Calculated properties

Formula; Case; Method; Remark; gas-phase electronic contribution to the activation free energy at 25 °C [kJ mol⁻¹]; Implicit solvation contribution to the free energy barrier at 25 °C [kJ mol⁻¹]; Contribution of the zero-point energy change to the free energy of activation at 25 °C [kJ mol⁻¹]; ΔH‡_thermal (25 °C, excl. ZPE) [kJ mol⁻¹]; ΔG‡ − ΔH‡ at 25 °C (entropic term, −TΔS‡) [kJ mol⁻¹]
H3PO4-assisted hydrolysis of the Si–O bond in SiF3-OAl(OH)2(H2O) (aluminum silicate cluster model) in aqueous solution; 3 further explicit waters, etchant at 1 mol/L, associative path; ωB97M-V/SMD//B3LYP-D4; "this method missed its lab check; the metal has fewer neighbors than in many solids, so may react far more easily than its film; the metal may hold too few waters; forms with a further bridge, which can be much lower, were left out"; 239.3; -203.1; 0.6; -5.9; 14.4
rupture of the silicon–carbon bond of the low-k organosilicate model compound Si(OH)3-CH3 by the F⁻ anion in an aqueous medium; 4 further explicit waters, etchant at 1 mol/L, associative path; ωB97M-V/SMD//B3LYP-D4; this method missed its lab check; 17.4; 82.5; 2.8; -3.2; 59.8
cleavage of the In–As bond by HF in water for the In(OH)2(H2O)-AsH2 cluster model of InAs; 2 further explicit waters, etchant at 1 mol/L, a path on which the metal first binds the new group; ωB97M-V/SMD//B3LYP-D4; "this method missed its lab check; the metal has fewer neighbors than in many solids, so may react far more easily than its film; the metal may hold too few waters; ωB97M-V's barriers on metals are below measured ones"; 164.4; -50.4; -14.6; -1.9; 5.2
H3O⁺-assisted cleavage of the Si–N bond of Si(OH)F2-NHSiH3 (a Si3N4 model cluster) by H3PO4 in water; 3 further explicit waters, etchant at 1 mol/L, its parts already together, associative path; ωB97M-V/SMD//B3LYP-D4; "this method missed its lab check; ωB97M-V's Si-N barriers are far below those from measured etch rates"; 10.0; -37.1; 18.8; -3.3; 62.9
the aqueous cleavage of the Sn-O bond of Sn(OH)-OSnOH (a cluster model of SnO) by H2O2 (keeping its O-O bond); 3 further explicit waters, etchant at 1 mol/L, a path on which the metal first binds the new group; ωB97M-V/SMD//B3LYP-D4; "this method missed its lab check; the metal has fewer neighbors than in many solids, so may react far more easily than its film; the metal may hold too few waters; ωB97M-V's barriers on metals are below measured ones; forms with a further bridge, which can be much lower, were left out"; 29.4; 11.1; -6.2; -3.8; 7.6
Si–N bond-breaking reaction of Si(OH)3-NHSi(OH)3 (a cluster representing silicon nitride) with F⁻ and NH4⁺ in water; 3 further explicit waters, etchant at 1 mol/L, its parts already together, associative path; ωB97M-V/SMD//B3LYP-D4; "this method missed its lab check; ωB97M-V's Si-N barriers are far below those from measured etch rates"; 6.0; 30.7; -5.6; -4.2; 8.9
aqueous cleavage of the Si-C bond of SiF3-C≡CH (a cluster model of a low-k film, as made or after a plasma) by acid hydrolysis with H3O⁺; 3 further explicit waters, etchant at 1 mol/L, associative path; ωB97M-V/SMD//B3LYP-D4; "this method missed its lab check; probably too high, as the hydronium must stay beside the bond"; 170.9; -101.4; -0.6; -5.1; 62.1
the aqueous oxidation of the Si-Si bond of SiF2-Si on an edge of a ten-atom cage cut from silicon and capped with H, as on a (100) face (a cluster model of silicon) by H2SO5; 3 further explicit waters, etchant at 1 mol/L, its parts already together, multistep oxidation; ωB97M-V/SMD//B3LYP-D4; this method missed its lab check; 160.1; -140.9; 3.5; -0.5; 59.9